Simulation summary

HSE predicts that In4P2AsSb (Pmm2) (remark: doubtful: the step to a band edge, which was taken from another method's bands, may not hold here) has a theoretical widest DOS gap near the Fermi level EF of 0.311 eV and a theoretical energy gap between occupied and unoccupied states of 0.311 eV.